Simulation summary

[G0W0@ωB97X-D3(BJ)//ωB97X-D3(BJ)] gaseous SnMe3(NHMe), name: trimethyl(methylamido)tin: binding energy of occupied level 1 counted down from the HOMO, degenerate levels counted once = 8.5 eV
[G0W0@ωB97X-D3(BJ)//ωB97X-D3(BJ)] gaseous GaCl2(OMe), name: dichloro(methoxo)gallium: binding energy of occupied level 1 counted down from the HOMO, degenerate levels counted once = 11.2 eV
[G0W0@ωB97X-D3(BJ)//ωB97X-D3(BJ)] gaseous PH(OH), name: hydrido(hydroxo)phosphorus (remark: not checked against measurements): binding energy of occupied level 1 counted down from the HOMO, degenerate levels counted once = 8.5 eV, binding energy of occupied level 2 counted down from the HOMO, degenerate levels counted once = 10.7 eV, binding energy of occupied level 3 counted down from the HOMO, degenerate levels counted once = 11.2 eV, binding energy of occupied level 4 counted down from the HOMO, degenerate levels counted once = 13.2 eV, binding energy of occupied level 5 counted down from the HOMO, degenerate levels counted once = 14.1 eV, binding energy of occupied level 6 counted down from the HOMO, degenerate levels counted once = 15.0 eV
[G0W0@ωB97X-D3(BJ)//ωB97X-D3(BJ)] gaseous GeH2(OH), name: dihydrido(hydroxo)germanium (remark: not checked against measurements): binding energy of occupied level 1 counted down from the HOMO, degenerate levels counted once = 8.6 eV, binding energy of occupied level 2 counted down from the HOMO, degenerate levels counted once = 11.8 eV, binding energy of occupied level 3 counted down from the HOMO, degenerate levels counted once = 12.2 eV, binding energy of occupied level 4 counted down from the HOMO, degenerate levels counted once = 13.0 eV, binding energy of occupied level 5 counted down from the HOMO, degenerate levels counted once = 13.4 eV, binding energy of occupied level 6 counted down from the HOMO, degenerate levels counted once = 15.8 eV
[G0W0@ωB97X-D3(BJ)//ωB97X-D3(BJ)] gaseous InMe(OH)2, name: dihydroxo(methyl)indium: binding energy of occupied level 1 counted down from the HOMO, degenerate levels counted once = 10.8 eV
[G0W0@ωB97X-D3(BJ)//ωB97X-D3(BJ)] gaseous Sn(OH)(dmamp), name: (1-dimethylamino-2-methyl-2-propoxo)(hydroxo)tin: binding energy of occupied level 1 counted down from the HOMO, degenerate levels counted once = 8.4 eV
[G0W0@ωB97X-D3(BJ)//ωB97X-D3(BJ)] gaseous SCl2, name: sulfur dichloride: binding energy of occupied level 1 counted down from the HOMO, degenerate levels counted once = 9.6 eV, binding energy of occupied level 2 counted down from the HOMO, degenerate levels counted once = 12.3 eV, binding energy of occupied level 3 counted down from the HOMO, degenerate levels counted once = 12.7 eV, binding energy of occupied level 4 counted down from the HOMO, degenerate levels counted once = 14.3 eV, binding energy of occupied level 5 counted down from the HOMO, degenerate levels counted once = 14.9 eV, binding energy of occupied level 6 counted down from the HOMO, degenerate levels counted once = 15.9 eV
[G0W0@ωB97X-D3(BJ)//ωB97X-D3(BJ)] gaseous Ti(MeCp)Cl3, name: trichloro(methylcyclopentadienyl)titanium (remark: not checked against measurements): binding energy of occupied level 1 counted down from the HOMO, degenerate levels counted once = 9.7 eV, binding energy of occupied level 2 counted down from the HOMO, degenerate levels counted once = 10.8 eV, binding energy of occupied level 3 counted down from the HOMO, degenerate levels counted once = 11.5 eV, binding energy of occupied level 4 counted down from the HOMO, degenerate levels counted once = 12.0 eV, binding energy of occupied level 5 counted down from the HOMO, degenerate levels counted once = 12.4 eV, binding energy of occupied level 6 counted down from the HOMO, degenerate levels counted once = 12.4 eV
[G0W0@ωB97X-D3(BJ)//ωB97X-D3(BJ)] gaseous AuCl(NH3), name: amminechlorogold (remark: not checked against measurements): binding energy of occupied level 1 counted down from the HOMO, degenerate levels counted once = 9.2 eV, binding energy of occupied level 2 counted down from the HOMO, degenerate levels counted once = 9.7 eV, binding energy of occupied level 3 counted down from the HOMO, degenerate levels counted once = 10.8 eV, binding energy of occupied level 4 counted down from the HOMO, degenerate levels counted once = 11.7 eV, binding energy of occupied level 5 counted down from the HOMO, degenerate levels counted once = 11.8 eV, binding energy of occupied level 6 counted down from the HOMO, degenerate levels counted once = 15.7 eV
[G0W0@ωB97X-D3(BJ)//ωB97X-D3(BJ)] gaseous VO(NH2)2, name: diamidooxovanadium (remark: not checked against measurements): binding energy of occupied level 1 counted down from the HOMO, degenerate levels counted once = 8.5 eV, binding energy of occupied level 2 counted down from the HOMO, degenerate levels counted once = 10.1 eV, binding energy of occupied level 3 counted down from the HOMO, degenerate levels counted once = 10.4 eV, binding energy of occupied level 4 counted down from the HOMO, degenerate levels counted once = 11.7 eV, binding energy of occupied level 5 counted down from the HOMO, degenerate levels counted once = 12.2 eV, binding energy of occupied level 6 counted down from the HOMO, degenerate levels counted once = 12.3 eV
[G0W0@ωB97X-D3(BJ)//ωB97X-D3(BJ)] gaseous Ni(CO)(PH3), name: carbonyl(phosphine)nickel (remark: not checked against measurements): binding energy of occupied level 1 counted down from the HOMO, degenerate levels counted once = 6.7 eV, binding energy of occupied level 2 counted down from the HOMO, degenerate levels counted once = 6.8 eV, binding energy of occupied level 3 counted down from the HOMO, degenerate levels counted once = 7.3 eV, binding energy of occupied level 4 counted down from the HOMO, degenerate levels counted once = 11.9 eV, binding energy of occupied level 5 counted down from the HOMO, degenerate levels counted once = 14.6 eV, binding energy of occupied level 6 counted down from the HOMO, degenerate levels counted once = 14.8 eV
[G0W0@ωB97X-D3(BJ)//ωB97X-D3(BJ)] gaseous HfF4(OMe2), name: (dimethyl ether)tetrafluorohafnium (remark: not checked against measurements): binding energy of occupied level 1 counted down from the HOMO, degenerate levels counted once = 12.2 eV, binding energy of occupied level 2 counted down from the HOMO, degenerate levels counted once = 14.0 eV, binding energy of occupied level 3 counted down from the HOMO, degenerate levels counted once = 14.1 eV, binding energy of occupied level 4 counted down from the HOMO, degenerate levels counted once = 14.5 eV, binding energy of occupied level 5 counted down from the HOMO, degenerate levels counted once = 14.8 eV, binding energy of occupied level 6 counted down from the HOMO, degenerate levels counted once = 15.3 eV
[G0W0@ωB97X-D3(BJ)//ωB97X-D3(BJ)] gaseous Hf(NMe2)3(O2CH), name: tris(dimethylamido)(formato)hafnium (remark: not checked against measurements): binding energy of occupied level 1 counted down from the HOMO, degenerate levels counted once = 8.1 eV, binding energy of occupied level 2 counted down from the HOMO, degenerate levels counted once = 8.4 eV, binding energy of occupied level 3 counted down from the HOMO, degenerate levels counted once = 10.7 eV, binding energy of occupied level 4 counted down from the HOMO, degenerate levels counted once = 11.1 eV, binding energy of occupied level 5 counted down from the HOMO, degenerate levels counted once = 11.6 eV, binding energy of occupied level 6 counted down from the HOMO, degenerate levels counted once = 12.2 eV
[G0W0@ωB97X-D3(BJ)//ωB97X-D3(BJ)] gaseous GeMe2(NH2)2, name: diaminodimethylgermane: binding energy of occupied level 1 counted down from the HOMO, degenerate levels counted once = 9.1 eV, binding energy of occupied level 2 counted down from the HOMO, degenerate levels counted once = 10.5 eV, binding energy of occupied level 3 counted down from the HOMO, degenerate levels counted once = 10.9 eV, binding energy of occupied level 4 counted down from the HOMO, degenerate levels counted once = 11.5 eV, binding energy of occupied level 5 counted down from the HOMO, degenerate levels counted once = 13.1 eV, binding energy of occupied level 6 counted down from the HOMO, degenerate levels counted once = 14.0 eV
[G0W0@ωB97X-D3(BJ)//ωB97X-D3(BJ)] gaseous IrOCl, name: chlorooxoiridium (remark: not checked against measurements): binding energy of occupied level 1 counted down from the HOMO, degenerate levels counted once = 9.9 eV, binding energy of occupied level 2 counted down from the HOMO, degenerate levels counted once = 10.7 eV, binding energy of occupied level 3 counted down from the HOMO, degenerate levels counted once = 13.1 eV, binding energy of occupied level 4 counted down from the HOMO, degenerate levels counted once = 13.7 eV, binding energy of occupied level 5 counted down from the HOMO, degenerate levels counted once = 15.3 eV, binding energy of occupied level 6 counted down from the HOMO, degenerate levels counted once = 16.8 eV
[G0W0@ωB97X-D3(BJ)//ωB97X-D3(BJ)] gaseous AcOtBu, name: tert-butyl acetate: binding energy of occupied level 1 counted down from the HOMO, degenerate levels counted once = 10.3 eV, binding energy of occupied level 2 counted down from the HOMO, degenerate levels counted once = 11.0 eV, binding energy of occupied level 3 counted down from the HOMO, degenerate levels counted once = 12.0 eV, binding energy of occupied level 4 counted down from the HOMO, degenerate levels counted once = 12.5 eV, binding energy of occupied level 5 counted down from the HOMO, degenerate levels counted once = 12.7 eV, binding energy of occupied level 6 counted down from the HOMO, degenerate levels counted once = 13.4 eV
[G0W0@ωB97X-D3(BJ)//ωB97X-D3(BJ)] gaseous SiMe3(CF3), name: trimethyl(trifluoromethyl)silane: binding energy of occupied level 1 counted down from the HOMO, degenerate levels counted once = 11.6 eV, binding energy of occupied level 2 counted down from the HOMO, degenerate levels counted once = 11.6 eV, binding energy of occupied level 3 counted down from the HOMO, degenerate levels counted once = 14.1 eV, binding energy of occupied level 4 counted down from the HOMO, degenerate levels counted once = 14.4 eV, binding energy of occupied level 5 counted down from the HOMO, degenerate levels counted once = 14.7 eV, binding energy of occupied level 6 counted down from the HOMO, degenerate levels counted once = 14.8 eV
[G0W0@ωB97X-D3(BJ)//ωB97X-D3(BJ)] gaseous SiH2(NH2)2, name: diaminosilane: binding energy of occupied level 1 counted down from the HOMO, degenerate levels counted once = 9.9 eV, binding energy of occupied level 2 counted down from the HOMO, degenerate levels counted once = 10.2 eV, binding energy of occupied level 3 counted down from the HOMO, degenerate levels counted once = 12.4 eV, binding energy of occupied level 4 counted down from the HOMO, degenerate levels counted once = 13.6 eV, binding energy of occupied level 5 counted down from the HOMO, degenerate levels counted once = 14.4 eV, binding energy of occupied level 6 counted down from the HOMO, degenerate levels counted once = 16.9 eV
[G0W0@ωB97X-D3(BJ)//ωB97X-D3(BJ)] gaseous i-Si4H10, name: isotetrasilane: binding energy of occupied level 1 counted down from the HOMO, degenerate levels counted once = 10.1 eV, binding energy of occupied level 2 counted down from the HOMO, degenerate levels counted once = 11.6 eV, binding energy of occupied level 3 counted down from the HOMO, degenerate levels counted once = 12.6 eV, binding energy of occupied level 4 counted down from the HOMO, degenerate levels counted once = 12.8 eV, binding energy of occupied level 5 counted down from the HOMO, degenerate levels counted once = 13.1 eV, binding energy of occupied level 6 counted down from the HOMO, degenerate levels counted once = 15.8 eV
[G0W0@ωB97X-D3(BJ)//ωB97X-D3(BJ)] gaseous PMe2(NHMe), name: dimethyl(methylamino)phosphine: binding energy of occupied level 1 counted down from the HOMO, degenerate levels counted once = 8.7 eV, binding energy of occupied level 2 counted down from the HOMO, degenerate levels counted once = 9.1 eV, binding energy of occupied level 3 counted down from the HOMO, degenerate levels counted once = 11.9 eV, binding energy of occupied level 4 counted down from the HOMO, degenerate levels counted once = 12.7 eV, binding energy of occupied level 5 counted down from the HOMO, degenerate levels counted once = 13.9 eV, binding energy of occupied level 6 counted down from the HOMO, degenerate levels counted once = 14.1 eV
[G0W0@ωB97X-D3(BJ)//ωB97X-D3(BJ)] gaseous TiCl3(Me-amd), name: trichloro(N,N'-dimethylacetamidinato)titanium (remark: not checked against measurements): binding energy of occupied level 1 counted down from the HOMO, degenerate levels counted once = 9.1 eV, binding energy of occupied level 2 counted down from the HOMO, degenerate levels counted once = 10.6 eV, binding energy of occupied level 3 counted down from the HOMO, degenerate levels counted once = 10.9 eV, binding energy of occupied level 4 counted down from the HOMO, degenerate levels counted once = 11.2 eV, binding energy of occupied level 5 counted down from the HOMO, degenerate levels counted once = 11.9 eV, binding energy of occupied level 6 counted down from the HOMO, degenerate levels counted once = 12.1 eV
[G0W0@ωB97X-D3(BJ)//ωB97X-D3(BJ)] gaseous La(NH2)(NMe2)2, name: amidobis(dimethylamido)lanthanum (remark: not checked against measurements): binding energy of occupied level 1 counted down from the HOMO, degenerate levels counted once = 7.4 eV, binding energy of occupied level 2 counted down from the HOMO, degenerate levels counted once = 7.8 eV, binding energy of occupied level 3 counted down from the HOMO, degenerate levels counted once = 8.5 eV, binding energy of occupied level 4 counted down from the HOMO, degenerate levels counted once = 9.8 eV, binding energy of occupied level 5 counted down from the HOMO, degenerate levels counted once = 11.0 eV, binding energy of occupied level 6 counted down from the HOMO, degenerate levels counted once = 12.6 eV
[G0W0@ωB97X-D3(BJ)//ωB97X-D3(BJ)] gaseous Hf(SiCl3)(NMe2)3, name: tris(dimethylamido)(trichlorosilyl)hafnium (remark: not checked against measurements): binding energy of occupied level 1 counted down from the HOMO, degenerate levels counted once = 8.7 eV, binding energy of occupied level 2 counted down from the HOMO, degenerate levels counted once = 8.9 eV, binding energy of occupied level 3 counted down from the HOMO, degenerate levels counted once = 8.9 eV, binding energy of occupied level 4 counted down from the HOMO, degenerate levels counted once = 10.9 eV, binding energy of occupied level 5 counted down from the HOMO, degenerate levels counted once = 11.2 eV, binding energy of occupied level 6 counted down from the HOMO, degenerate levels counted once = 11.6 eV
[G0W0@ωB97X-D3(BJ)//ωB97X-D3(BJ)] gaseous Nb(NMe2)5, name: pentakis(dimethylamido)niobium (remark: not checked against measurements): binding energy of occupied level 1 counted down from the HOMO, degenerate levels counted once = 7.2 eV, binding energy of occupied level 2 counted down from the HOMO, degenerate levels counted once = 8.1 eV, binding energy of occupied level 3 counted down from the HOMO, degenerate levels counted once = 8.5 eV, binding energy of occupied level 4 counted down from the HOMO, degenerate levels counted once = 10.1 eV, binding energy of occupied level 5 counted down from the HOMO, degenerate levels counted once = 10.5 eV, binding energy of occupied level 6 counted down from the HOMO, degenerate levels counted once = 11.1 eV